According to PBEsol, β-Si₃N₄ (space group P6₃/m) has an effective mass of electrons of 0.50 m_0. When Si3N4 (amorphous) is measured, the electron mass is 0.5 m_e (film, approximate value). According to r2SCAN, La2Lu2N3F3 (space group Pm) (+2% biaxial strain in the (001) plane) has an effective mass of electrons of 0.78 m_0.